Computed values

orthorhombic Al₂AsBi (C222), constrained to the Al₂AsSb lattice by DFT-HSE06 => calculated smallest direct gap 1.332 eV
tetragonal strontium acetylide (I4/mmm), +2.4% (110) biaxial strain, out-of-plane dimension fixed by PBEsol0 => calculated smallest direct gap 4.460 eV